Simulation summary

[r2SCAN+rVV10] Ge(111) surface with each top-layer Ge bonded to one H, after 0.8 O/nm² are adsorbed, 1.25 nm² surface cell (remark: this method missed its lab check on level shifts): vacuum potential energy step change from the unmodified surface, relative to the deep-slab potential = 0.07 eV